Crystal, Case, Method, Remark, Result
"aqueous conversion of [Hf(H3SiO4)(OH)5]²⁻ (octahedral, singlet, ligand bound by 1 O, protonated at O ×3) to [Hf(H2SiO4)(OH)4]²⁻ (octahedral, singlet, ligand bound by 2 O, protonated at O ×2)", "balanced by liquid water; ligand, in any protonation state: silicate", r²SCAN-D4/SMD//B3LYP-D4 with no outer waters, not checked against measurements, standard Gibbs energy change at 25 °C 20.0 kJ/mol
gaseous WCpH2⁻, "triplet, anion of: (cyclopentadienyl)dihydridotungsten", ωB97X-D3(BJ), -, zero-point energy 2.610 eV
interstitial H at the interface between SiO2 and Si0.75Ge0.25(110) strained to the Si lattice, "Si0.75Ge0.25, 8.5 Å from interface 2, bonding to Si: 2 at charge +1, 1 at charge -1", HISS, one site in one model; a metastable level in HSE06; the same calculation in HSE06 missed its lab check, transition level above valence band of Si0.75Ge0.25 (+1/0) 1.05 eV; transition level above valence band of Si0.75Ge0.25 (0/-1) 0.41 eV
amorphous phase of In-Ga-Zn-O with 4:1:1 cation stoichiometry, "O atom (bonded to 3 In at 2.07 to 2.16 Å), sample 1, generated by quenching, no defect introduced", DFT (r2SCAN), such values missed their lab check; a learned potential made the glass, quadrupole coupling C_Q of ¹⁷O 2.43 MHz; field-gradient asymmetry η 0.59